Calculated properties

## (0 0 1)-oriented monoclinic FeMn2 surface (C2/c, No. 15), 5.9 Å thin film
vdW-DF-cx results
remark: doubtful
D(E) averaged from about 0.2 eV below to about 0.2 eV above EF: 1.796 states/eV per atom

## (1 0 0)-oriented tetragonal GaIn2P2Sb surface (I-4m2, No. 119), 8.4 Å thin film
PET-MAD-S 1.6+D3(BJ) (machine-learned potential) results
specific surface energy: 0.68 J m-2